Computed values

Task: estimate the r2SCAN+rVV10 result for monoclinic K2AcUSe4 (space group P2/m).
Answer: E_f -1.85 eV atom⁻¹

Task: estimate the r2SCAN+rVV10 result for monoclinic HgGa2Br8 (space group C2/c).
Answer: E_f -0.82 eV atom⁻¹

Task: estimate the DFT (r2SCAN) result for BaIn2Al2 (space group P4/nmm).
Answer: E_f -0.38 eV atom⁻¹

Task: estimate the DFT (r2SCAN) result for monoclinic Sc6Ge2AsSe3 (space group C2/m).
Answer: E_f -1.55 eV atom⁻¹